MgCa2O3 (space group P-3m1), (10-11) surface, half a plane of Ca termination above O and Ca and, on the other side, half a plane of Ca termination above O and Mg
functional: r2SCAN
average surface formation energy: 1.20 J m-2
position of filled surface states above the valence band edge: 0.15 eV
onset of empty surface states below the bulk CB edge: 1.69 eV
mean tensile surface stress τ (in-plane average): 1.5 N/m

GaInCu2O4 (space group P-3m1), In(Cu) defect
functional: r2SCAN with HSE06 band edges
remark: further charges may be stable
no. of unpaired electrons for defect charge +2: 0.00
no. of unpaired electrons for defect charge +1: 1
no. of unpaired electrons for defect charge 0: 0.00

Sc3Si5 (space group Fdd2), (101) surface, ending in Si over 2 Si
functional: r2SCAN
work function: 4.30 eV

zinc-blende GaAs (space group F-43m), vacancy of As next to interstitial H
functional: HSE06
remark: v_As–H_i(-2) can rearrange into a lower defect; v_As–H_i can rearrange into a lower defect; v_As can rearrange into a lower defect
E_bind for EF at the CBM (energy cost of separating the pair): 1.47 eV

BiCuPtS3 (space group P212121), Pb on Bi's site, in the growth that favours it most
functional: r2SCAN with HSE06 band edges
defect formation energy at the valence band maximum (q = 0): 0.71 eV
defect formation energy at the valence band maximum (q = -1): 0.72 eV

CoGeS (space group P2_1/c), (1 0 0) surface, S termination above Co
functional: r2SCAN
work function: 5.08 eV

wurtzite zinc(II) selenide, Co(Zn) defect, at the allowed chemical potentials that minimize its formation energy
functional: r2SCAN with HSE06 band edges
defect formation energy at the valence band maximum (q = +1): 0.12 eV
defect formation energy at the valence band maximum (q = 0): 0.04 eV
defect formation energy at the valence band maximum (q = -1): 2.23 eV

L12 Pt3V, (1 1 1) surface, Pt3V termination above Pt3V
functional: r2SCAN
work function: 5.14 eV